Compound	Symmetry	Case	Functional	Result
ordered Cd0.5Zn0.5S0.5Se0.5	P3m1	-1.5% biaxial strain in the (0001) plane	LDA	energy relative to the unstrained cell 3.841 meV/atom; mean in-plane stress, positive in tension -1.732 GPa
As2Be2Ca	P-3m1	+2% uniaxial strain along [0001]	PBEsol	energy relative to the unstrained cell 2.781 meV/atom; uniaxial stress, positive in tension 2.637 GPa
C49-Si2Ti	-	+1.5% biaxial strain in the (010) plane	PET-MAD-S 1.6 (machine-learned potential)	energy relative to the unstrained cell 6.440 meV/atom; mean in-plane stress, positive in tension 4.847 GPa
O2Si	P6222	+1.2% shear strain between [0001] and [11-20]	vdW-DF2	energy relative to the unstrained cell -0.029 meV/atom; shear stress -0.076 GPa
Ge2S5SbSc	-	sheet, +2% biaxial strain in its plane	PBE	energy relative to the unstrained cell 5.890 meV/atom; mean in-plane stress, positive in tension 3.467 N/m
anatase (O2Ti)	-	+4.5% shear strain between [100] and [001]	LDA	energy relative to the unstrained cell 3.285 meV/atom; shear stress 2.127 GPa
GePbSSe	Pmn21	+1.5% shear strain between [001] and [100]	PBEsol	energy relative to the unstrained cell 0.835 meV/atom; shear stress 0.767 GPa
AgLaO2	R-3m	+1% uniaxial strain along [0001]	PBEsol	energy relative to the unstrained cell 0.846 meV/atom; uniaxial stress, positive in tension 1.486 GPa
β-TaNO	P21/c	+1.6% biaxial strain in the (010) plane	LDA	energy relative to the unstrained cell 8.364 meV/atom; mean in-plane stress, positive in tension 8.226 GPa
Fe2CoNi2	R-3m	+0.75% biaxial strain in the (0001) plane	MACE-MPA-0 (machine-learned potential)	energy relative to the unstrained cell 1.449 meV/atom; mean in-plane stress, positive in tension 2.649 GPa
HfS2Se2Sn	P3m1	+1% biaxial strain in the (0001) plane	optB88-vdW	energy relative to the unstrained cell 2.028 meV/atom; mean in-plane stress, positive in tension 1.302 GPa
ordered Ge0.5Si0.5O2	Cmmm	+3% uniaxial strain along [010], other dimensions held	PBE	energy relative to the unstrained cell 10.28 meV/atom; uniaxial stress, positive in tension 12.18 GPa
As2Ga2ScTa	F222	+0.5% biaxial strain in the (100) plane	SevenNet-l3i5 (machine-learned potential)	energy relative to the unstrained cell 0.431 meV/atom; mean in-plane stress, positive in tension 0.775 GPa
AlGaInN3	Cm	+2.4% uniaxial strain along [100], other dimensions held	PBE	energy relative to the unstrained cell 6.245 meV/atom; uniaxial stress, positive in tension 6.663 GPa
ε-NTi2	P42/mnm	-3% uniaxial strain along [100]	MACE-MPA-0 (machine-learned potential)	energy relative to the unstrained cell 8.007 meV/atom; uniaxial stress, positive in tension -6.954 GPa
ordered AlP0.5As0.5	P-4m2	+2% uniaxial strain along [110]	GFN1-xTB (tight binding)	energy relative to the unstrained cell 1.587 meV/atom; uniaxial stress, positive in tension 1.219 GPa
Pb3SeSnTe3	P4/mmm	+1% uniaxial strain along [110]	PET-OMAD-S (machine-learned potential)	energy relative to the unstrained cell 1.074 meV/atom; uniaxial stress, positive in tension 1.068 GPa
beta-CuPd	-	+1% biaxial strain in the (001) plane	SevenNet-0 (machine-learned potential)	energy relative to the unstrained cell 0.069 meV/atom; mean in-plane stress, positive in tension 0.087 GPa
ordered Ba0.5Sr0.5TiO3	P4/mmm	-0.5% uniaxial strain along [001]	rigid-ion Morse (force field)	energy relative to the unstrained cell 0.153 meV/atom; uniaxial stress, positive in tension -0.768 GPa
SiC	P-6m2	+3.6% biaxial strain in the (0001) plane, other dimensions held	rev-vdW-DF2	energy relative to the unstrained cell 69.62 meV/atom; mean in-plane stress, positive in tension 20.61 GPa
Se2Sn	-	sheet, +1.5% biaxial strain in its plane	PBE	energy relative to the unstrained cell 4.247 meV/atom; mean in-plane stress, positive in tension 1.040 N/m
zinc-blende GaSb	F-43m	+2.4% biaxial strain in the (110) plane, other dimensions held	MACE-MPA-0+D3(BJ) (machine-learned potential)	energy relative to the unstrained cell 12.69 meV/atom; mean in-plane stress, positive in tension 2.805 GPa
ordered WS0.5Se1.5	P3m1	-1.5% uniaxial strain along [1-100], other dimensions held	PET-OMat-S+D3(BJ) (machine-learned potential)	energy relative to the unstrained cell 2.813 meV/atom; uniaxial stress, positive in tension -3.156 GPa
CNNbTa	P63mc	-1.6% biaxial strain in the (0001) plane	PET-OMat-S (machine-learned potential)	energy relative to the unstrained cell 9.109 meV/atom; mean in-plane stress, positive in tension -8.081 GPa